crystal & space group & case & functional & result \\
\hline
tetragonal LaBiAl$_{2}$O$_{6}$ (lanthanum bismuth aluminum oxide) & I$\bar{4}$2m & -0.75% uniaxial strain along [100] & r2SCAN meta-GGA & lattice constant c 7.639 Å; density 7.686 g/cm³; mean distance to the nearest neighbour 2.017 Å; shortest distance from La to its first shell of neighbours 2.513 Å; longest distance from La to its first shell of neighbours 2.860 Å; mean transverse strain 0.179 % \\
Sn4Si4C5Ge3 & P3m1 & +2.25% biaxial strain in the (10-10) plane & rev-vdW-DF2 & lattice constant c 27.53 Å; density 4.982 g/cm³; mean distance to the nearest neighbour 2.112 Å; shortest distance from Ge to its first shell of neighbours 2.294 Å; longest distance from Ge to its first shell of neighbours 2.765 Å; strain normal to the (10-10) plane -0.825 % \\
tetragonal Al-Fe-Co-Ni compound Al$_{3}$FeCo$_{2}$Ni$_{2}$ & I4mm & +1.6% uniaxial strain along [100] & DFT (PBEsol) & lattice constant c 11.06 Å; density 6.708 g/cm³; mean distance to the nearest neighbour 2.435 Å; shortest distance from Co to its first shell of neighbours 2.412 Å; longest distance from Co to its first shell of neighbours 2.886 Å; mean transverse strain -0.401 % \\
SnSi7 & R3 & -4.5% biaxial strain in the (11-20) plane & DFT (PBEsol) & lattice constant c 5.443 Å; density 3.623 g/cm³; mean distance to the nearest neighbour 2.349 Å; shortest distance from Si to its first shell of neighbours 2.296 Å; longest distance from Si to its first shell of neighbours 2.580 Å; strain normal to the (11-20) plane 3.232 % \\